First-principles data

4H-silicon carbide [No. 186], Mo interstitial, 4H polytype, neutral charge state, directionally averaged
functional: PBEsol (partly with r²SCAN force constants) + T-matrix and Boltzmann transport
remark: the same calculation in r2SCAN missed its lab check; from a small supercell, whose images affect the defect strongly; the force constants are rough
phonon thermal conductivity at 300 K and a defect density of 1 × 10¹⁷ cm⁻³: 423 W m-1 K-1
phonon heat conductivity for 1 × 10¹⁸ defects per cubic centimetre at 300 K: 406 W m-1 K-1
kL (300 K, defect conc. 1e19 cm⁻³): 307 W m-1 K-1
300 K lattice thermal conductivity at a defect density of 1E20 cm-3: 141 W m-1 K-1